| Compound | Case | Functional | Remark | Thermodynamically stable charge state at EF = E_VBM of orthorhombic Hf0.5Zr0.5O2 [e] | Stable charge q for EF at the CBM of orthorhombic Hf0.5Zr0.5O2 [e] |
|---|---|---|---|---|---|
| V_O + 2H defect close to the orthorhombic Hf0.5Zr0.5O2(100)/amorphous Al2O3 interface | 0.0 Å into the amorphous Al2O3 from interface 1 | HSE | one site in one model; shallow levels aren't counted; the passivant doesn't stay bonded at the defect; a nearby site is lower; a lower state of another sort isn't counted; its depth differs with its charge | 4 | -2 |
| interstitial O near the interface of orthorhombic Hf0.5Zr0.5O2(100) on amorphous SiO2 | 0.4 Å into the orthorhombic Hf0.5Zr0.5O2 from interface 2, bonded to 1 Hf + 1 Si + 1 Zr at charge +2, bonded to 1 Hf + 1 Si + 1 Zr at charge -2 | HSE | one site in one model; shallow levels aren't counted; its rebonding leaves an atom further out short of a bond; the defect moves or rebonds away from this site; its depth differs with its charge | 2 | -2 |